Rb₄Ge₃SiTe₆ (P2₁), no spin by r2SCAN+rVV10 => theoretical Eg (direct) 1.74 eV
LiCd2InTe4 (Pmn21) by HSE06 => atomic volume 34 Å^3/atom